{"compound": "K2TaNbO6", "space_group": "Cm", "method": "r²SCAN+rVV10", "net magnetic moment μ [Bohr magnetons per atom]": 0.00}
{"compound": "Sb4Te2Se", "space_group": "R-3m", "method": "r²SCAN+rVV10", "net magnetic moment μ [Bohr magnetons per atom]": 0.00}